DFT results

According to r2SCAN meta-GGA, aluminum(III) oxide (Al$_{2}$O$_{3}$) [R$\bar{3}$c] (corundum crystal structure, triaxial tension with σ$_{1}$ = σ$_{2}$ = σ$_{3}$) (remark: past the first instability in r2SCAN) has a minimum Al–O distance at maximum stress among atoms that are neighbors in the unstrained crystal of 2.11 Å and a largest separation of initially neighbouring aluminum and oxygen atoms at the highest stress reached of 2.14 Å.

At the PBE0-D3(BJ) level, gaseous Al(mmp)3 (mmp: 1-methoxy-2-methyl-2-propoxo) shows a shortest centre–ligand Al–O bond length of 1.711 Å, a longest Al–O distance from central atom to ligand of 3.557 Å, a partial charge on the central Al from IAO population analysis of 1.28 e and a q(Al) of the central atom from Bader analysis of 2.56 e.

According to PBE0-D3(BJ), gaseous Al(dmamp)3 (dmamp: 1-dimethylamino-2-methyl-2-propoxo) has a shortest centre–ligand Al–O bond length of 1.719 Å, a longest Al–O distance from central atom to ligand of 1.764 Å, a shortest centre–ligand Al–N bond length of 2.137 Å, a longest Al–N distance from central atom to ligand of 4.465 Å, a partial charge on the central Al from IAO population analysis of 1.22 e and a q(Al) of the central atom from Bader analysis of 2.54 e.